First-principles data

[r²SCAN] ordered Sr0.5Ca0.5N in C2/m: square root of the per-axis mean-square displacement (MSD) of Sr at 298 K = 0.093 Å, square root of the per-axis mean-square displacement (MSD) of Ca at 298 K = 0.092 Å, square root of the per-axis mean-square displacement (MSD) of N at 298 K = 0.105 Å
[r²SCAN] AgCuO4Pt in C2/m: square root of the per-axis mean-square displacement (MSD) of Ag at 298 K = 0.095 Å, square root of the per-axis mean-square displacement (MSD) of Cu at 298 K = 0.075 Å, square root of the per-axis mean-square displacement (MSD) of Pt at 298 K = 0.065 Å, square root of the per-axis mean-square displacement (MSD) of O at 298 K = 0.085 Å
[r²SCAN] Mn3RhS6 in R-3: square root of the per-axis mean-square displacement (MSD) of Mn at 298 K = 0.094 Å, square root of the per-axis mean-square displacement (MSD) of Rh at 298 K = 0.084 Å, square root of the per-axis mean-square displacement (MSD) of S at 298 K = 0.097 Å
[r²SCAN] B6Ga4O15 in R3: square root of the per-axis mean-square displacement (MSD) of Ga at 298 K = 0.066 Å, square root of the per-axis mean-square displacement (MSD) of B at 298 K = 0.073 Å, square root of the per-axis mean-square displacement (MSD) of O at 298 K = 0.079 Å
[r²SCAN] Pr3UO6Cl3 in P63/m: square root of the per-axis mean-square displacement (MSD) of Pr at 298 K = 0.079 Å, square root of the per-axis mean-square displacement (MSD) of U at 298 K = 0.067 Å, square root of the per-axis mean-square displacement (MSD) of O at 298 K = 0.087 Å, square root of the per-axis mean-square displacement (MSD) of Cl at 298 K = 0.105 Å
[r²SCAN] F11YZr2 in Ibam: square root of the per-axis mean-square displacement (MSD) of Y at 298 K = 0.067 Å, square root of the per-axis mean-square displacement (MSD) of Zr at 298 K = 0.064 Å, square root of the per-axis mean-square displacement (MSD) of F at 298 K = 0.133 Å
[r²SCAN+rVV10] ordered MgTe0.5S0.5 in I-42d: square root of the per-axis mean-square displacement (MSD) of Mg at 298 K = 0.125 Å, square root of the per-axis mean-square displacement (MSD) of Te at 298 K = 0.119 Å, square root of the per-axis mean-square displacement (MSD) of S at 298 K = 0.112 Å
[r²SCAN+rVV10] Br6In2Pa in P2_1/c: square root of the per-axis mean-square displacement (MSD) of In at 298 K = 0.244 Å, square root of the per-axis mean-square displacement (MSD) of Pa at 298 K = 0.170 Å, square root of the per-axis mean-square displacement (MSD) of Br at 298 K = 0.208 Å
[r²SCAN] ZnCr2Se2S2 in F-43m: square root of the per-axis mean-square displacement (MSD) of Zn at 298 K = 0.092 Å, square root of the per-axis mean-square displacement (MSD) of Cr at 298 K = 0.077 Å, square root of the per-axis mean-square displacement (MSD) of Se at 298 K = 0.079 Å, square root of the per-axis mean-square displacement (MSD) of S at 298 K = 0.080 Å
[r²SCAN] KN7P4 in Pnma: square root of the per-axis mean-square displacement (MSD) of K at 298 K = 0.123 Å, square root of the per-axis mean-square displacement (MSD) of P at 298 K = 0.055 Å, square root of the per-axis mean-square displacement (MSD) of N at 298 K = 0.075 Å
[r²SCAN] Cl2Cu3H6O6Zn in R-3m: square root of the per-axis mean-square displacement (MSD) of Cu at 298 K = 0.097 Å, square root of the per-axis mean-square displacement (MSD) of Zn at 298 K = 0.101 Å, square root of the per-axis mean-square displacement (MSD) of O at 298 K = 0.099 Å, square root of the per-axis mean-square displacement (MSD) of H at 298 K = 0.158 Å, square root of the per-axis mean-square displacement (MSD) of Cl at 298 K = 0.119 Å
[r²SCAN+rVV10] CeRbS2 in R-3m: square root of the per-axis mean-square displacement (MSD) of Rb at 298 K = 0.126 Å, square root of the per-axis mean-square displacement (MSD) of Ce at 298 K = 0.087 Å, square root of the per-axis mean-square displacement (MSD) of S at 298 K = 0.097 Å